First-principles data

LaSc2NC2 in P-3m1, No. 164 was studied in PBEsol, where its cell parameter a equals 3.359 angstrom, its c-axis lattice parameter equals 8.619 angstrom, its D_calc equals 5.261 g/cm3 and its avg. NN distance rNN equals 2.370 angstrom.

Within PBEsol, InAlP2 in P-4m2, No. 115 (-3% biaxial strain in the (100) plane) is found to have a wavenumber of the lowest-lying optical phonon at the Brillouin zone centre (negative if imaginary) of 54.92 1/cm.

LuScSe2O6F2 in Pm, No. 6 was studied in r2SCAN+D3(BJ)-ATM (remark: doubtful: it includes the strain energy of another functional's geometry), where its formation enthalpy equals -2.51 eV atom⁻¹.

Ta5Mo in Cmmm, No. 65 was studied in AM05, where its theoretical Eg equals 0.00 eV.

ilmenite-type ZnGeO3 was studied in GW (G0W0@r2SCAN), where its theoretical Eg equals 4.73 eV.

Within SCAN+rVV10, Be4Zn4S5Se3 in P3m1, No. 156 is found to have a hole effective mass (harmonic mean over directions) of 0.453 m0.

TiNiCuAl in F-43m (+1% biaxial strain in the (001) plane) was studied in r²SCAN (remark: without LO-TO splitting), where its highest Γ-point phonon frequency equals 324 1/cm.

Sr2BiSbO6 in R-3, No. 148 (at 8 GPa) was studied in DD-RSH-CAM, where its theoretical smallest valence-to-conduction band gap at the same k-point equals 5.147 eV.